{"formula": "freestanding (110)-oriented tetragonal ZrO2 (P42/nmc) thin film with a thickness of 7 cation layers", "case": "indexing cell: 3.6 × 3.6 × 5.2 Å, adsorbates: none", "xc": "r²SCAN+rVV10", "remark": "not checked against measurements; it may have no barrier to the lower form; only metastable", "E − E_min (E_min: lowest energy found for this film) [meV per cation]": 121}
{"formula": "vacuum-separated HfO2 (001) slab containing 6 cation planes and constructed from the non-centrosymmetric orthorhombic structure (space group Pca2_1)", "case": "1×2 slab, polar c axis, 3 added F⁻ at the positive face and as many F on O sites at the negative face per 52 Å² cell", "xc": "r²SCAN+rVV10", "remark": "not checked against measurements; includes the effect of the field from its faces' net charge; it may have no barrier to the lower form; only metastable", "E − E_min (E_min: lowest energy found for this film) [meV per cation]": 9}